We ran r2SCAN+rVV10 with independent particles and HSE06's gap, at 589 nm on KBO2 (space group R-3c) (gap: HSE06, wavelength: 589, thickness: 500) and found that its refractive index at 589 nm (for photon energies below the direct gap) is 1.55 and its birefringence Δn at 589 nm for a photon energy below the direct gap is 0.080.